Computed values

amorphous In-Ga-Zn-O (In:Ga:Zn = 3:2:1), In atom (bonded to 6 O; 3.63 Å from the defect) at an O vacancy (charge 0; the missing O was bonded to 2 In and 1 Ga; nearest metals In at 1.5 Å, In at 1.8 Å, Ga at 2.2 Å, In at 3.6 Å and Ga at 3.7 Å)
functional: DFT-r2SCAN
remark: such values missed their lab check, which had only other elements; a learned potential made the glass; the structure isn't a minimum in HSE06
quadrupole coupling C_Q of ¹¹⁵In: -194 MHz
field-gradient asymmetry η: 0.22

amorphous InGaO_x (In/Ga = 1/2), In atom (bonded to 6 O at 2.07 to 2.54 Å), quenched, defect-free, sample ID 6
functional: DFT-r2SCAN
remark: such values missed their lab check, which had only other elements; a learned potential made the glass
quadrupole coupling C_Q of ¹¹⁵In: 287 MHz
field-gradient asymmetry η: 0.55

amorphous InZnO_x (In/Zn = 2/1), In atom (bonded to 6 O at 2.08 to 2.32 Å), quenched, defect-free, sample ID 5
functional: DFT-r2SCAN
remark: such values missed their lab check, which had only other elements; a learned potential made the glass
quadrupole coupling C_Q of ¹¹⁵In: -200 MHz
field-gradient asymmetry η: 0.22

amorphous InGaO_x (In/Ga = 2/1), In atom (bonded to 6 O; to 7 O without the defect; 2.37 Å from the defect) at an O vacancy (charge +2; the missing O was bonded to 2 In and 2 Ga; nearest metals Ga at 2.3 Å, Ga at 2.3 Å, In at 2.4 Å, In at 2.4 Å and In at 3.6 Å)
functional: DFT-r2SCAN
remark: such values missed their lab check, which had only other elements; a learned potential made the glass
quadrupole coupling C_Q of ¹¹⁵In: 207 MHz
field-gradient asymmetry η: 0.64

amorphous In-Zn oxide (In:Zn = 5:1), In atom (bonded to 5 O; 3.45 Å from the defect) at interstitial H (charge -1; as H on metal; nearest metals Zn at 1.7 Å, In at 2.2 Å, In at 2.4 Å, Zn at 3.1 Å and In at 3.1 Å)
functional: HSE06 on r²SCAN geometries
remark: such values missed their lab check, which had only other elements; a learned potential made the glass; usually not the lowest form at this charge; includes a lasting rearrangement of the glass
quadrupole coupling C_Q of ¹¹⁵In: 198 MHz

amorphous In-Ga-Zn oxide (In:Ga:Zn = 4:1:1), In atom (with a share of the trapped electrons; neighbours O at 2.06, 2.18 and 2.20 Å; nearest metal In at 2.79 Å; 2.01 Å from the defect) at an O vacancy (charge 0; the missing O was bonded to 4 In; nearest metals In at 2.0 Å, In at 2.1 Å, In at 2.5 Å, In at 2.7 Å and Ga at 3.4 Å)
functional: HSE06 on r²SCAN geometries
remark: such values missed their lab check, which had only other elements; a learned potential made the glass
quadrupole coupling C_Q of ¹¹⁵In: -355 MHz
field-gradient asymmetry η: 0.43